Simulation summary

Zr$_{6}$VZn$_{5}$ intermetallic (Cmmm)
functional: r²SCAN
mean Bader basin volume V$_{Bader}$ of Zr: 17.2 Å^3
mean Bader basin volume V$_{Bader}$ of V: 18.9 Å^3
mean Bader basin volume V$_{Bader}$ of Zn: 20.2 Å^3